Calculated properties

r2SCAN+rVV10 gives PdGe2Te4 (R-3m, #166) an average atomic basin volume of palladium from Bader analysis of 18.1 Å3, an average atomic basin volume of germanium from Bader analysis of 19.5 Å3 and an average atomic basin volume of tellurium from Bader analysis of 32.2 Å3.

DFT-r2SCAN predicts that SnTi2 (Pnma, #62) has an average atomic basin volume of titanium from Bader analysis of 13.9 Å3 and an average atomic basin volume of tin from Bader analysis of 27.5 Å3.

r2SCAN+rVV10 gives SrTeSe2 (P1, #1) an average atomic basin volume of strontium from Bader analysis of 19.9 Å3, an average atomic basin volume of tellurium from Bader analysis of 31.6 Å3 and an average atomic basin volume of selenium from Bader analysis of 33.6 Å3.

DFT-r2SCAN predicts that In3Cu3O8 (P21/c, #14) has an average atomic basin volume of copper from Bader analysis of 11.7 Å3, an average atomic basin volume of indium from Bader analysis of 11.7 Å3 and an average atomic basin volume of oxygen from Bader analysis of 12.4 Å3.

DFT-r2SCAN gives Hf2CN (P4/mmm, #123) an average atomic basin volume of hafnium from Bader analysis of 11.0 Å3, an average atomic basin volume of carbon from Bader analysis of 13.7 Å3 and an average atomic basin volume of nitrogen from Bader analysis of 12.4 Å3.

DFT-r2SCAN gives SnAg3Sr (Cm, #8) an average atomic basin volume of strontium from Bader analysis of 20.9 Å3, an average atomic basin volume of silver from Bader analysis of 24.6 Å3 and an average atomic basin volume of tin from Bader analysis of 28.5 Å3.

DFT-r2SCAN gives Ag8TeSe2 (Cm, #8) an average atomic basin volume of silver from Bader analysis of 18.9 Å3, an average atomic basin volume of tellurium from Bader analysis of 28.1 Å3 and an average atomic basin volume of selenium from Bader analysis of 25.5 Å3.

DFT-r2SCAN gives In2LaGe (P4mm, #99) an average atomic basin volume of lanthanum from Bader analysis of 24.1 Å3, an average atomic basin volume of indium from Bader analysis of 26.4 Å3 and an average atomic basin volume of germanium from Bader analysis of 28.1 Å3.

DFT-r2SCAN gives ZrTiO4 (I41/a) an average atomic basin volume of zirconium from Bader analysis of 9.7 Å3, an average atomic basin volume of titanium from Bader analysis of 7.3 Å3 and an average atomic basin volume of oxygen from Bader analysis of 11.9 Å3.

r2SCAN+rVV10 gives TiTe2 (titanium ditelluride) (R-3m, #166) an average atomic basin volume of titanium from Bader analysis of 10.9 Å3 and an average atomic basin volume of tellurium from Bader analysis of 36.9 Å3.

DFT-r2SCAN predicts that TaP3 (Imm2, #44) has an average atomic basin volume of tantalum from Bader analysis of 12.9 Å3 and an average atomic basin volume of phosphorus from Bader analysis of 17.0 Å3.

DFT-r2SCAN predicts that AgPdScY (F-43m, #216) has an average atomic basin volume of yttrium from Bader analysis of 15.4 Å3, an average atomic basin volume of scandium from Bader analysis of 12.4 Å3, an average atomic basin volume of palladium from Bader analysis of 28.6 Å3 and an average atomic basin volume of silver from Bader analysis of 26.6 Å3.

r2SCAN+rVV10 predicts that Ca2ZnSbAs (P21/m) has an average atomic basin volume of calcium from Bader analysis of 15.4 Å3, an average atomic basin volume of zinc from Bader analysis of 20.9 Å3, an average atomic basin volume of antimony from Bader analysis of 47.7 Å3 and an average atomic basin volume of arsenic from Bader analysis of 36.7 Å3.

DFT-r2SCAN predicts that TaSi (Immm, #71) has an average atomic basin volume of tantalum from Bader analysis of 15.7 Å3 and an average atomic basin volume of silicon from Bader analysis of 17.1 Å3.

DFT-r2SCAN predicts that PdNi3TiHf2As4 (Pm, #6) has an average atomic basin volume of hafnium from Bader analysis of 13.3 Å3, an average atomic basin volume of titanium from Bader analysis of 10.4 Å3, an average atomic basin volume of nickel from Bader analysis of 12.7 Å3, an average atomic basin volume of palladium from Bader analysis of 18.5 Å3 and an average atomic basin volume of arsenic from Bader analysis of 20.4 Å3.

DFT-r2SCAN gives Mg6Ba (Pnma, #62) an average atomic basin volume of barium from Bader analysis of 31.7 Å3 and an average atomic basin volume of magnesium from Bader analysis of 26.7 Å3.